Simulation summary

We ran PET-MAD-S 1.6 (machine-learned potential) on Ti2CuAl (Pmmm) (remark: without LO-TO splitting) and found that its highest-frequency Γ mode without LO–TO splitting is 346 cm-1. We ran PBEsol on GaAl2N3 (#156) and found that its enthalpy of formation is -1.17 eV atom⁻¹. When pyrochlore Y2Hf2O7 (Fd-3m) (-1% biaxial strain in the (001) plane) is calculated with MACE-MPA-0+D3(BJ) (machine-learned potential), the volume per atom is 12.9 Å3/atom. We ran rev-vdW-DF2 on an ultrathin sheet of WS2 and found that its electron effective mass is 0.31 m0. We ran SevenNet-0 (machine-learned potential) on Cu2CoMo (#38) (+1% uniaxial strain along [100]) and found that its volume per atom is 12.6 Å3/atom. We ran PBE on Li (#229) (started as I-43d) and found that its mean density of states in a window of roughly ±0.4 eV centred on E_F is 0.474 states/eV per atom. When AlLaFe2O6 (R3) is calculated with PBEsol, the enthalpy of formation is -2.26 eV atom⁻¹. When Nb3TaAs2N2 (#8) is calculated with PBE, the mean density of states in a window of roughly ±0.2 eV centred on E_F is 0.213 states/eV per atom. When PtPdNi2Si4 (Pm) (-2% biaxial strain in the (100) plane) is calculated with PBE, the mean density of states in a window of roughly ±0.2 eV centred on E_F is 0.272 states/eV per atom and the mean in-plane stress (negative in compression) is -5.169 GPa. When CaCdZnO3 (P3m1) (-4.5% biaxial strain in the (0001) plane) is calculated with PBEsol, the ε_zz (z normal to the (0001) plane) is 4.611 %. When AlScY2O6 (#187) is calculated with PBEsol, the reciprocal of the direction-averaged inverse hole effective mass is 1.397 m0, the Voigt–Reuss–Hill shear modulus is 76.71 GPa, the Hill-averaged Young's modulus is 200.2 GPa, the C11 is 259.6 GPa and the C12 is 131.9 GPa. When wurtzite InSb (P63mc) (+2.25% shear strain between [1-100] and [11-20]) is calculated with LDA, the strain energy is 1.035 meV/atom and the shear stress σ_s is 0.472 GPa. We ran PBEsol on ZrSnO3 (#160) (-1% biaxial strain in the (0001) plane) and found that its strain energy is 2.596 meV/atom and its mean in-plane stress (negative in compression) is -2.689 GPa. We ran PBE on ZnCdSe2 (#156) (at 6 GPa) and found that its reciprocal of the direction-averaged inverse hole effective mass is 0.241 m0. When Al2Ga2N3As (#8) (+1.5% uniaxial strain along [001]) is calculated with PET-OMAD-S (machine-learned potential), the strain energy is 1.715 meV/atom and the uniaxial stress (+ tensile, − compressive) is 2.701 GPa. We ran rVV10 on GeBi2Sb2Se7 (#156) (+0.5% biaxial strain in the (0001) plane) (remark: doubtful: the gap is so narrow that the bands may be crossed or inverted) and found that its calculated smallest direct gap is 0.079 eV.